P4O3S6 (P21/m): calculated and measured properties

### Density
| source | value | notes |
|---|---|---|
| r2SCAN+rVV10 | 2.22 g/cm³ | calculated |
| r2SCAN+D4 | 2.19 g/cm³ | calculated |
| measured | 2.13 g/cm³ | monoclinic |